DFT results

- monoclinic BaIn₁₁Ga (space group C2/m): r2SCAN perceptual lightness L* 93, CIELAB a* 0.00, b* value 0.00, C*_ab 0.00
- tetragonal Y₂RhIr (space group P4/mmm): r2SCAN perceptual lightness L* 75, CIELAB a* 7, b* value 19, C*_ab 21
- AgAuSb (space group F-43m): r2SCAN perceptual lightness L* 66, CIELAB a* 6, b* value -16, C*_ab 18
- cubic Ba₂MgNbO₆ (space group Fm3̄m): r2SCAN perceptual lightness L* 35, CIELAB a* -4, b* value -6, C*_ab 7
- orthorhombic Au₃In₂Bi (space group Cmcm): r2SCAN perceptual lightness L* 90, CIELAB a* 0.00, b* value 2, C*_ab 2
- cubic CaAg₂In (space group Fm3̄m): r2SCAN perceptual lightness L* 91, CIELAB a* -3, b* value 7, C*_ab 7
- tetragonal Nb₂Ni₂Rh (space group P4/mbm): r2SCAN perceptual lightness L* 78, CIELAB a* 0.00, b* value -5, C*_ab 5
- orthorhombic YIrZn (space group Cmcm): r2SCAN perceptual lightness L* 75, CIELAB a* 3, b* value 5, C*_ab 6
- cubic Ga₃Ge (space group Pm3̄m): r2SCAN perceptual lightness L* 97, CIELAB a* 0.00, b* value 1, C*_ab 1
- Y4B3C4 (space group P-1): r2SCAN perceptual lightness L* 63, CIELAB a* 0.00, b* value 2, C*_ab 2
- MgCu6Zn6 (space group Immm): r2SCAN perceptual lightness L* 91, CIELAB a* -2, b* value 4, C*_ab 4
- hexagonal Yb₂Co₁₂P₇ (space group P6̄): r2SCAN perceptual lightness L* 77, CIELAB a* 1, b* value 3, C*_ab 3
- orthorhombic Sr₃Pd₂Cu₃ (space group Cmcm): r2SCAN perceptual lightness L* 74, CIELAB a* 0.00, b* value 2, C*_ab 2
- hexagonal Mg₃Ni₂PdIn₃ (space group P6̄2m): r2SCAN perceptual lightness L* 78, CIELAB a* 2, b* value -6, C*_ab 6
- hexagonal YIrSn (space group P6̄2m): r2SCAN perceptual lightness L* 72, CIELAB a* 0.00, b* value -5, C*_ab 5
- monoclinic IrAu₂Sn₄ (space group C2/m): r2SCAN perceptual lightness L* 81, CIELAB a* 0.00, b* value 0.00, C*_ab 1